Q: What does BEEF-vdW on rev-vdW-DF2 geometries give for an ordered monolayer of the alcohol C18H38O (R-OH → RO* + ½ H2, R = octadecyl) on bare (111)-oriented rhodium surface (coverage 5.36 molecules nm⁻², 1 per surface cell) (remark: not checked against measurements)?
A: The SAM formation energy per molecule vs the unfunctionalized surface and gas-phase precursor (negative if exothermic) is -1.19 eV and the work function of the unfunctionalized surface is 5.37 eV.